First-principles data

According to EV93, the (0001) Sc₄Pt₂Ag surface [R3̄m, rhombohedral] (22.2 Å thick layer) has a calculated band gap of 0.00 eV.